Computed values

TcBe₄SrO₇ [P6₃mc, hexagonal] by r2SCANh → net magnetization 0.00 μB/atom
AuMn₂ [I4/mmm, tetragonal] by r²SCAN → net magnetization 0.00 μB/atom
Mo₂SiTeSe₅ [P2, monoclinic] by r2SCAN+rVV10 → net magnetization 0.00 μB/atom
CdCuAgSiSe₄ [I-4, tetragonal] by HSE → net magnetization 0.00 μB/atom
molybdenum difluoride dioxide (MoO₂F₂) [Cmcm, orthorhombic] by r²SCAN → net magnetization 0.00 μB/atom
LiCa2Al [Fm-3m] by r²SCAN → net magnetization 0.00 μB/atom
TaHfN₂ [P6₃/mmc, hexagonal] by r²SCAN → net magnetization 0.00 μB/atom
3R-tantalum disulfide [R3m, rhombohedral] by vdW-DF3-opt2 → net magnetization 0.00 μB/atom
Cs2ZrTe3 [Cmcm] by r²SCAN → net magnetization 0.00 μB/atom
Sn₄Mn₄La₃Sr [P4/nmm, tetragonal] by r²SCAN → net magnetization 0.00 μB/atom
SrFe4O7 [P312] by r²SCAN → net magnetization 0.00 μB/atom
Ni7Be4Zn2Si [P4/mmm] by r²SCAN → net magnetization 0.00 μB/atom
chalcopyrite copper iron sulfide by r²SCAN → net magnetization 0.00 μB/atom
Na2Gd3VW4O20 [I-4] by r²SCAN (remark: the magnetic order is undecided) → net magnetization 0.23 μB/atom
MgZnWO4F2 [P2/c] by r2SCANh → net magnetization 0.00 μB/atom
In₄CdAg₃ [R-3m, rhombohedral] by r2SCAN+rVV10 → net magnetization 0.00 μB/atom
Ta₄CuTe₄ [Pbam, orthorhombic] by rev-vdW-DF2 → net magnetization 0.00 μB/atom
Sn2As [P-3m1] by r2SCAN+rVV10 → net magnetization 0.00 μB/atom
Bi₂Al₂NaRbSb₆ [Pmn2₁, orthorhombic] by r2SCAN+rVV10 → net magnetization 0.00 μB/atom
Mg₄Sc₄O₃ [F-43m, cubic] by r2SCAN+rVV10 (remark: the magnetic order is undecided) → net magnetization 0.21 μB/atom
TaVO4 [I41/a] by r2SCAN+U → net magnetization 0.33 μB/atom
Cu₃La₃P₄ [I-43d, cubic] by GGA-PBEsol → net magnetization 0.00 μB/atom
Li₁₈ZnNi₃Mn₄C₈O₂₄F₁₈ [P3, trigonal] by r²SCAN (remark: the magnetic order is undecided) → net magnetization 0.03 μB/atom
Ti₂HfFeCu₃LaO₁₂ [P-1, triclinic] by r2SCAN+U → net magnetization 0.10 μB/atom